First-principles data

* GeSn4SiN8 [Pm, no. 6]: GGA-PBEsol mean distance from Si to its 4 nearest neighbours 1.790 Å, mean distance from Sn to its 4 nearest neighbours 2.026 Å